- Mo2(OH)Cl5 (Pm): HSE06+D3 largest local moment 1.50 Bohr magnetons, volume magnetization μ$_{0M}$ 0.00 T
- CaNi$_{2}$Si (P6$_{3}$/mmc, #194): r2SCAN meta-GGA density 4.61 g/cm^3, cohesive energy 4.56 eV per atom, N(E$_{F}$) 0.54 per eV per atom
- AgBSe$_{2}$ (I-42d, #122): HSEsol calculated E$_{gap}$ 2.46 eV
- NaMgBi (Cmc2$_{1}$, #36): r2SCAN meta-GGA formation energy per atom -0.49 eV per atom
- purple plague (AuAl$_{2}$), compare: elements: DFT-LDA calculated LDA band gap 0.00 eV; vs observed: band gap = 0 eV (a metal, no gap)
- K$_{2}$Se$_{3}$ (Pnma, #62): DD-r2SCANH with spin-orbit coupling offset of the lowest direct gap above the band gap computed with DD-r²SCANH 0.03 eV
- ordered Cd$_{0.5}$Zn$_{0.5}$Cl$_{2}$ (Cmcm, #63): r2SCAN+rVV10 density 3.70 g/cm^3, formation energy with respect to competing phases 24 meV atom⁻¹, cohesive energy 2.78 eV per atom
- RuSi$_{2}$ (Fm-3m, #225): r2SCAN meta-GGA cell volume per atom 14.9 A^3/atom